{"compound": "Ti3VO8", "space_group": "C222, orthorhombic", "system": "element: V", "method": "PBEsol+U+V", "average Hubbard interaction ⟨U⟩ by the linear-response (LR) method [eV]": 6.50, "mean linear-response V (metal–ligand) [eV]": 1.20, "fraction of d character at the top of the valence band in PBEsol+U+V [%]": 19}